Calculated properties

When intermetallic Hf2InGa (space group Amm2, orthorhombic) is calculated with DFT (LDA) (remark: doubtful: it includes the strain energy of another functional's geometry), the ΔHf is -0.31 eV per atom.

We ran DFT-PBEsol on Zr2Ru3In (space group P4/mmm) and found that its ΔHf is -0.46 eV per atom.

We ran SCAN on NiCo3GeSi3 (space group R3) (remark: doubtful: it includes the strain energy of another functional's geometry) and found that its ΔHf is -0.43 eV per atom.

When Sr2ScTaO6 (strontium scandium tantalum oxide) (space group P4/mmm, tetragonal) is calculated with vdW-DF-cx (remark: doubtful: it includes the strain energy of another functional's geometry), the ΔHf is -3.51 eV per atom.